DFT results

## amorphous InGaZnO4 of low density (5.24 g/cm³), H atom (of a hydroxyl; nearest O at 0.971 and 2.15 Å; its O has Zn at 2.03 Å (which has 4 O), Zn at 2.11 Å (4 O), Zn at 2.12 Å (4 O)) at interstitial H (charge +1; as a hydroxyl; nearest metals Zn at 2.5 Å, Zn at 2.6 Å, Zn at 2.6 Å, In at 2.7 Å and In at 3.2 Å)
r2SCAN results
remark: such values missed their lab check, which had only other elements; a learned potential made the glass; includes a lasting rearrangement of the glass
²H C_Q: 0.282 MHz
quadrupolar asymmetry parameter η_Q: 0.03